Calculated properties

Formula & Space group & Method & Result \\
\hline
K5Eu2Si4O13F & P21/m & r2SCAN & electron effective mass m* 43.00 m0 \\
CaGa2VO6 & C2/c & r²SCAN+U & mean atoms-in-molecules (AIM) charge on Ca 1.64 e; mean atoms-in-molecules (AIM) charge on Ga 1.98 e; mean atoms-in-molecules (AIM) charge on V 2.12 e; mean atoms-in-molecules (AIM) charge on O -1.29 e \\
Zr2Fe2Si2C & No. 12 & r2SCAN & elastic constant C11 323 GPa; elastic constant C12 122 GPa; elastic constant C13 67.8 GPa; elastic constant C22 270 GPa; elastic constant C23 141 GPa; elastic constant C33 262 GPa \\
Ag3InF6 & No. 14 & r²SCAN shifted to the HSE06 gap & refractive index for 589 nm light polarised at an angle of 59° to the a-axis 1.68; refractive index at 589 nm for light polarized along b 1.70; index of refraction at 589 nm for light polarized 27° from the c-axis 1.70 \\
K3CrBr6 & No. 14 & r²SCAN+U+rVV10 & mean atoms-in-molecules (AIM) charge on K 0.85 e; mean atoms-in-molecules (AIM) charge on Cr 1.52 e; mean atoms-in-molecules (AIM) charge on Br -0.68 e \\
KCuZrSe3 & No. 63 & r2SCAN & electron effective mass m* 0.71 m0 \\
C16H12I2N4 & P21/c & r²SCAN+rVV10 & 2p-projected electron count per C site in the occupied bands 2.8; C 2p-band center vs. VBM (occupied states) -5.17 eV; 1s-projected electron count per H site in the occupied bands 0.7; H 1s-band center vs. VBM (occupied states) -6.26 eV; 2p-projected electron count per N site in the occupied bands 3.4; N 2p-band center vs. VBM (occupied states) -4.38 eV \\
Sc2PdAl3 & No. 166 & r2SCAN & calculated E_g 0.00 eV \\
VFe4Co & No. 123 & r²SCAN+SOC & magnetocrystalline anisotropy energy per unit volume -0.75 MJ/m³; E_MAE -0.055 meV per magnetic atom; total spin magnetisation (μ₀M_spin) 1.72 T \\
ScMgNi2 & No. 225 & r2SCAN & Drude plasma frequency 6.36 eV; rms band velocity at the Fermi level 5.71 ×10⁵ m/s; λ × ρ_0 7.35 ×10⁻¹⁶ Ω m² \\
SiAsS & P-1 & r²SCAN+rVV10 & elastic constant C11 39.0 GPa; elastic constant C12 21.9 GPa; elastic constant C13 11.2 GPa; elastic constant C22 131 GPa; elastic constant C23 3.4 GPa; elastic constant C33 23.9 GPa \\
CaZn(SO4)2 & No. 147 & r2SCAN & average volume of calcium atoms by Bader partitioning 12.4 Å³; average volume of zinc atoms by Bader partitioning 8.7 Å³; average volume of sulfur atoms by Bader partitioning 3.4 Å³; average volume of oxygen atoms by Bader partitioning 14.6 Å³ \\